[DFT (PBE)] MgCdZnTe₃ (P3m1, no. 156), (112̄0) facet, film 6.8 angstroms in thickness: ionization energy = 5.39 eV
[DFT (LDA)] GaAlNP (P3m1, no. 156) (remark: doubtful): polycrystalline shear modulus in the Voigt-Reuss-Hill approximation = 57.71 GPa, isotropic Young's modulus in the Voigt–Reuss–Hill (VRH) scheme = 150.0 GPa, elastic modulus C11 = 194.3 GPa, elastic modulus C12 = 96.83 GPa, elastic modulus C13 = 75.07 GPa, elastic modulus C33 = 242.8 GPa